Simulation summary

compound  symmetry  functional  remark  result
Al₃IrBa  Imma, orthorhombic  DFT (r2SCAN)  -  ε2 at 0.5 eV excluding the intraband (Drude) term 19; ε2 at 0.75 eV excluding the intraband (Drude) term 16; ε2 at 1 eV excluding the intraband (Drude) term 17; ε2 at 1.25 eV excluding the intraband (Drude) term 22; ε2 at 1.5 eV excluding the intraband (Drude) term 18; ε2 at 2 eV excluding the intraband (Drude) term 18
PtSeCl  P4₂/mmc, tetragonal  DFT (r2SCAN)  -  spectral width of the hyperbolic regime 2.56 eV; average interband ε₂ between 800 and 2500 nm 0.65
Cu2CoTi3(PO4)6  P1  hybrid DFT (HSE06)  -  calculated energy band gap 0.71 eV
Bi₅InSr₂  I4/mmm, tetragonal  r²SCAN+rVV10  -  stiffness coefficient c11 65.8 GPa; stiffness coefficient c12 30.7 GPa; stiffness coefficient c13 40.9 GPa; stiffness coefficient c33 49.7 GPa; stiffness coefficient c44 20.9 GPa; stiffness coefficient c66 7.3 GPa
C₁₂H₁₅NO₄S  P1̄, triclinic  r²SCAN+rVV10  -  average Bader volume per C atom 10.4 Å³; average Bader volume per H atom 6.3 Å³; average Bader volume per O atom 16.8 Å³; average Bader volume per N atom 13.8 Å³; average Bader volume per S atom 5.6 Å³
Pu₂ClF₄  R3̄m, rhombohedral  r²SCAN+U  -  average net Bader charge per Pu atom 2.02 e; average net Bader charge per Cl atom -0.78 e; average net Bader charge per F atom -0.81 e
Pd₁₂Mn₃Ti  P4/mmm, tetragonal  DFT (r2SCAN)  -  average Bader volume per Ti atom 9.5 Å³; average Bader volume per Mn atom 10.9 Å³; average Bader volume per Pd atom 16.3 Å³
Au₂Cu₄Ni  I4/mmm, tetragonal  DFT (r2SCAN)  -  bare Drude plasma energy 5.81 eV; lowest principal unscreened plasma frequency 5.69 eV; plasmonic figure of merit −ε′/ε″ at 633 nm 0.41; solar absorptivity of the opaque material 32 %; VLT (10 nm film) 24 %; spectral width of the hyperbolic regime 0.00 eV
Cu₉Y₂Ca  R3̄m, rhombohedral  DFT (r2SCAN)  -  average interband ε₂ between 800 and 2500 nm 52
RbLi2AsI6  R-3  r²SCAN+rVV10 shifted to the HSE06 gap  -  static refractive index n(0) 2.22; ε∞ 4.93; n at 589 nm 2.42; long-wavelength birefringence 0.079; Δn(589 nm) 0.126; constringence 7.1
Al₃Cu₂MnTi₃  P6̄2m, hexagonal  DFT (r2SCAN)  -  ε2 at 3 eV excluding the intraband (Drude) term 15; ε2 at 5 eV excluding the intraband (Drude) term 12
Zr₃Y₄O₁₂  P1̄, triclinic  DFT (r2SCAN)  -  stiffness coefficient c11 276 GPa; stiffness coefficient c12 133 GPa; stiffness coefficient c13 126 GPa; stiffness coefficient c22 295 GPa; stiffness coefficient c23 109 GPa; stiffness coefficient c33 231 GPa
AgPtSc₄  F4̄3m, cubic  DFT (r2SCAN)  metallic, and in good metals electrons carry most of the heat  B/G 3.01; longitudinal wave velocity 4.39 km/s; shear wave velocity 2.11 km/s; average sound velocity 2.37 km/s; Debye temperature 256 K; κL,min 0.63 W/m·K
GaPd₅P  P4/mmm, tetragonal  hybrid DFT (HSE06)  -  calculated energy band gap 0.00 eV
C₁₀H₁₆Cu₃N₁₀Zn  P1̄, triclinic  r²SCAN+rVV10  -  stiffness coefficient c44 8.2 GPa; stiffness coefficient c55 6.1 GPa; stiffness coefficient c66 12.5 GPa; stiffness coefficient c14 2.5 GPa; stiffness coefficient c15 0.8 GPa; stiffness coefficient c16 -0.7 GPa
TiZrSr₂O₆  I4/m, tetragonal  DFT (r2SCAN)  -  crystallographic density Dx 5.28 g/cc